Simulation summary

| Compound | System | Method | Remark | Result |
|---|---|---|---|---|
| substrate-free Hf0.5Zr0.5O2 film 6 cation layers thick, cut parallel to the (010) plane of the monoclinic P21/c crystal | Hf and Zr in alternate planes, at -3% biaxial strain, bare | HSE06 on r2SCAN+rVV10 geometries | not checked against measurements; the k-mesh can miss a band edge | ionization potential (IP) at the face with the higher vacuum level 9.21 eV; ionisation energy on the lower-vacuum-level side 9.17 eV; electron affinity (E_vac − EC), higher-E_vac face 3.97 eV; EEA on the low-vacuum-level side of the slab 3.93 eV; theoretical energy gap (counting any surface states) 5.2 eV |
| substrate-free HfO2 film 6 cation layers thick, cut parallel to the (001) plane of the monoclinic P21/c crystal | with 1 × (O replaced by 2 F) on each face per 26 Å² cell | one-shot HSE06 on r2SCAN+rVV10 orbitals and geometries | not checked against measurements; the k-mesh can miss a band edge | ionisation energy (mean of both faces) 8.31 eV; EA (average of both surfaces) 2.58 eV; theoretical energy gap (counting any surface states) 5.7 eV |
| freestanding (110)-oriented ZrO2 thin film 8 cation layers thick, cut from the ferroelectric orthorhombic Pca2_1 phase | polar axis c, bare | HSE06 on r2SCAN+rVV10 geometries | this method missed its lab check; the k-mesh can miss a band edge | mean bulk-based ionization potential (IP) of the top and bottom surfaces 6.78 eV |